First-principles data

formula & symmetry & method & remark & energy of mixing ΔE$_{mix}$ (reference states: CrGa$_4$ and CrAl$_4$, both in space group Im$\bar{3}$m) [meV per atom] \\
\hline
CrAlGa3 & R-3m & r²SCAN & doubtful: the cell and its end members may not have kept one structure & -9.409 \\